First-principles data

## AlV5 (Cmmm), at 5 GPa
r²SCAN results
maximum first-shell Al–neighbour separation r_max: 3.022 Å
relative change in volume ΔV/V0: -2.643 %

## W2P3 (P-6m2)
GGA-PBEsol results
bulk resistivity at room temperature: 32.1 μΩ cm

## Zn4Si (I4/m)
HSE results
DOS within ~0.2 eV of EF: 0.276 states/eV per atom

## MgCd2HgTe4 (Pm)
PET-OMat-S (machine-learned potential) results
cell volume per atom: 36.0 A^3/atom